Formula	Symmetry	Case	Method	net spin magnetic moment per cell [μ_B]	Maximum spin magnetic moment on a single atom [μ_B]
molybdenum oxytetrachloride	I4, tetragonal	P_O center, 1 out of 4	DFT (LDA)	1	0.191